r2SCAN-D4//ωB97X-D3(BJ) gives the gas-phase electron-impact dissociative ionization e + SiHI → SiH⁺ + I + 2e (remark: not checked against measurements) a thermochemical threshold energy at 0 K of 11.24 eV.
CCSD(T)//ωB97X-D3(BJ) predicts that the gas-phase dissociative ionization e⁻ + BCl3(NHMe2) → BCl3⁺ + HNMe2 + 2 e⁻ (remark: not checked against measurements) has a thermochemical threshold energy at 0 K of 12.97 eV.
PBE0-D3(BJ)//ωB97X-D3(BJ) predicts that the gas-phase dissociative ionization e⁻ + SiMe2(NEt2) → SiMe2 + NEt2⁺ (rearranged) + 2 e⁻ (remark: not checked against measurements) has a thermochemical threshold energy at 0 K of 8.09 eV.
CCSD(T)//ωB97X-D3(BJ) predicts that the gas-phase ion-pair formation e⁻ + SeH(NEtMe) → SeH⁻ + NEtMe⁺ (rearranged) + e⁻ (remark: not checked against measurements) has a thermochemical threshold energy at 0 K of 5.13 eV.